Q: What does HSE06 on r2SCAN geometries give for an O atom (bonded to 1 In and 2 Ga; 2.94 Å from the defect) at interstitial H (charge +1; as a hydroxyl; nearest metals Ga at 2.3 Å, Ga at 2.6 Å, In at 2.7 Å, Ga at 2.8 Å and In at 3.0 Å) in amorphous In-Ga-Zn oxide (In:Ga:Zn = 1:2:1) (remark: such values missed their lab check; a learned potential made the glass)?
A: The ¹⁷O NMR quadrupolar coupling parameter C_Q is 6.21 MHz.

Q: What does r2SCAN+rVV10 give for polar orthorhombic (Pca21) Hf0.75Zr0.25O2 with Ti on 6.25% of the cation sites (stress-free, one quasi-random Hf23Zr7Ti2O64 cell, uniform polarization reversal through the tetragonal structure) (remark: not checked against measurements)?
A: The switching barrier E<sub>b</sub> is 67.2 meV per formula unit, the energy difference between the reversed and initial states at fixed dopant positions is 1.4 meV per formula unit and the half of the polarisation reversal 2P_s along the c-axis is 54.0 μC/cm².

Task: estimate the PBEsol + Landauer transport result for titanium substituting for Al at the Σ3 (112)[1-10] symmetric tilt grain boundary in L1₂ Al<sub>3</sub>Sc (0.61 solute atoms per nm²) (remark: the same calculation in r2SCAN missed its lab check on pure metals' clean boundaries; may not be converged).
Answer: increase in resistance-area product over the clean boundary -0.050 fΩ m², specific resistance (resistance × area) 1.69 fΩ m², 1 − T̄ (T̄ = mean electron transmission probability) 48.8 % and Landauer conductance per unit area 0.2890 ×10¹⁵ S/m²

Q: What does optB86b-vdW on r2SCAN geometries give for interstitial Rh (Rh<sub>i</sub>) diffusion in B<sub>2</sub>Nb (space group P6/mmm, no. 191) (remark: not checked against measurements)?
A: The migration energy in the (001) plane is 3.38 eV, the upper-bound activation energy for migration in three dimensions is 3.61 eV, the formation energy of the highest transition state for Rh migration, referenced to bulk Rh is 9.31 eV, the ΔE (true interstitial − most stable form, on a host atom's site) is 3.29 eV and the interstitial migration energy E<sub>m</sub> along a path that never takes a substitutional site is 0.15 eV.

Task: estimate the r2SCAN result for the Mo adatom on the Si-terminated (101) surface of C11b MoSi<sub>2</sub> (ideal cut, lowest-energy termination) (remark: not checked against measurements; a lower path may exist; this ideal face wouldn't be stable in equilibrium).
Answer: Vineyard pre-exponential factor of the jump rate across [010] 16 THz and imaginary frequency of the transition state across [010] (absolute value) 2.3 THz

Q: What does harmonic transition-state theory on rev-vdW-DF2 give for the transfer of one hydrogen atom from adsorbed Mo(NH<sub>2</sub>)(PF<sub>3</sub>)<sub>4</sub> to the Mo/N-terminated β-Mo<sub>2</sub>N(001) surface to leave adsorbed Mo(NH)(PF<sub>3</sub>)<sub>4</sub> (remark: this method missed its lab check on barriers; a bond is so stretched that an adsorbate may be little more than its pieces)?
A: The 300 °C reverse rate constant per site at unit coverages, log10(k/s⁻¹) is 2.5.

Q: What does r2SCAN molecular dynamics give for the recoil ejection of Cl from the surface of clean Al(111) + 3.6 Cl/nm² (kick along the outward normal to the Cl atom, which has 1 Cl-Al bond to the surface and is outermost, 0.83 nm² cell at 0 K, one trajectory after a recoil of 4.139 eV)?
A: The change in potential energy ΔU at t = 12.92 fs is 0.79 eV, the change in potential energy ΔU at t = 24.31 fs is 1.49 eV, the change in potential energy ΔU at t = 41.51 fs is 2.05 eV, the change in potential energy ΔU at t = 88.75 fs is 2.81 eV and the change in potential energy ΔU at t = 120.57 fs is 2.98 eV.

Q: What does r2SCAN on HSE06 geometries give for Ge on Zr's site next to Mg on Zr's site in monoclinic ZrO2 (space group P21/c) (charge -1, spin 1/2, about C1 symmetry, nucleus: O with 1 Ge at 1.85 Å and 1 Zr at 2.16 Å, with the most spin) (remark: this charge is never the stable one)?
A: The nuclear quadrupole coupling constant of ¹⁷O is 8.69 MHz and the atomic spin population (Voronoi partitioning) is 0.562 electrons.

Task: estimate the r2SCAN result for an In atom (bonded to 5 O; 2.94 Å from the defect) at an O vacancy (charge 0; the missing O was bonded to 4 In; nearest metals In at 1.8 Å, In at 1.9 Å, In at 2.2 Å, In at 2.9 Å and In at 3.5 Å) in In<sub>2</sub>O<sub>3</sub> with an amorphous structure (remark: such values missed their lab check, which had only other elements; a learned potential made the glass; it may ionize in a larger cell).
Answer: ¹¹⁵In quadrupolar coupling constant C_Q -393 MHz and quadrupolar asymmetry parameter η<sub>Q</sub> 0.47

Q: What does TASK give for an As vacancy near the interface of Al<sub>2</sub>O<sub>3</sub> on cation-terminated In<sub>0.5</sub>Ga<sub>0.5</sub>As(001) (4.9 Å into the In0.5Ga0.5As from interface 1, the upper cation-terminated (001) face of In0.5Ga0.5As against Al2O3, at a site bonded to 2 Ga + 2 In) (remark: one site in one model; includes a wider rearrangement of the stack; the same calculation in HSE06 missed its lab check)?
A: The thermodynamic charge-state transition energy (+1/-1) from the valence band top of In<sub>0.5</sub>Ga<sub>0.5</sub>As is 0.57 eV.

Q: What does r2SCAN give for oxygen interstitial (O_i) in a-In-Ga-Zn-O with In:Ga:Zn = 1:3:2 (at a site where it rests at charge 0 as a peroxide ion, with O bonded to Ga at 1.88 Å, Zn at 2.05 Å, and O bonded to Zn at 2.13 Å, In at 2.21 Å, Fermi level at the conduction band minimum, against ½O2) (remark: a learned potential made the glass; not checked against measurements, and a related check on crystals missed; a single hole may be bound too weakly; one site in one model)?
A: The energy of formation for charge state -1 is 0.08 eV.

Task: estimate the ωB97X-D3(BJ) result for an intermediate in the insertion reaction WO<sub>2</sub>Cl<sub>2</sub> + GeH<sub>2</sub> → WO<sub>2</sub>(GeH<sub>2</sub>Cl)Cl in the gas phase (singlet, with both the old and the new bonds).
Answer: ΔS(298 K, 1 bar) relative to separated reactants -157.1 J/(mol K) and overall charge on the first reactant's atoms by Hirshfeld (stockholder) partitioning -0.22 e

Task: estimate the PBEsol on rescaled r2SCAN geometries result for Br bound to the Si vacancy in Ni<sub>2</sub>Si (space group Pnma, no. 62) (Br next to 10 Ni, including the vacancy's formation, Br taken from HBr with release of H2, removed Si referred to the pure element) (remark: not checked against measurements).
Answer: solution energy without ZPE correction 4.73 eV and ZPE-corrected solution energy (ZPE from r2SCAN) 4.73 eV

Q: What does DD-r2SCAN give for a vacancy–H defect pair (v<sub>O</sub>–H<sub>i</sub>) in monoclinic HfO<sub>2</sub> (on the O site with 3 Hf neighbours at a mean 2.08 Å, net spin 1 μB at charge +2 and 0 μB at charge +1, in a metastable form at charge +1) (remark: one charge is never the lowest (negative U); the pair isn't bound at some charges; such barriers missed their lab check, and real ones can be far lower)?
A: The ΔE<sub>b</sub> for electron capture, q = +2 (classical, from potential energy curves along the configuration coordinate) is 0.34 eV and the Marcus activation energy for electron capture by the defect in charge state +2 is 0.25 eV.

Q: What does r2SCAN give for an In atom (neighbours O at 2.06, 2.11, 2.13, 2.25, 2.29 and 2.62 Å; nearest metal Ga at 2.92 Å; 5.06 Å from the defect) at an O vacancy holding one H (charge 0; as H on metal; the missing O was bonded to 2 Ga and 2 Zn; nearest metals Ga at 1.8 Å, Zn at 1.8 Å, Zn at 2.5 Å, Ga at 2.6 Å and Zn at 3.3 Å) in amorphous In-Ga-Zn oxide (In:Ga:Zn = 1:1:4) (remark: not checked against measurements; a learned potential made the glass; it may ionize in a larger cell; this method's Ga and In couplings were 30 to 70% too small in two measured radicals; the isotropic part lacks core polarization; this form is never the stable one in HSE06)?
A: The ¹¹⁵In Fermi contact hyperfine coupling is 89.1 MHz, the ¹¹⁵In hyperfine coupling tensor principal component (smallest in magnitude) is 87.7 MHz, the intermediate-magnitude principal value of the ¹¹⁵In hyperfine tensor is 87.8 MHz and the principal ¹¹⁵In hyperfine coupling constant of greatest magnitude is 91.9 MHz.

Q: What does HSE06 give for a vacant Ge site near the interface between a SiO<sub>2</sub> layer and the underlying Si<sub>0.75</sub>Ge<sub>0.25</sub>(110) held at the in-plane lattice constant of Si (2.6 Å into the Si0.75Ge0.25 from interface 2, at a site bonded to 4 Si) (remark: one site in one model; includes a wider rearrangement of the stack; the defect moves or rebonds away from this site; not converged with the cell's size; this method missed its lab check)?
A: The thermodynamic charge-state transition energy (0/-1) from the valence band top of Si<sub>0.75</sub>Ge<sub>0.25</sub> is 0.66 eV, the E<sub>c</sub> − E(0/-1), Si<sub>0.75</sub>Ge<sub>0.25</sub> is 0.24 eV, the E<sub>t</sub> − E<sub>v</sub> (0/-1), a-SiO<sub>2</sub> is 4.52 eV and the (0/-1) charge transition level below the CBM of amorphous SiO<sub>2</sub> is 2.95 eV.